Within OFR2, Be at the Bi position (BeBi) in anti-ThCr2Si2-type La₂BiO₂ (1 in 5) is found to have a DOS near E_F (about ±0.4 eV) of 0.166 states/eV per atom.
Within hybrid DFT (HSE06), Y at the Pt position (YPt) in Ti₃Pt (No. 223) (25% Y) (remark: doubtful: the average over energy may be far from the value at the Fermi level itself, and can even change the other way) is found to have a DOS near E_F (about ±0.4 eV) of 0.707 states/eV per atom.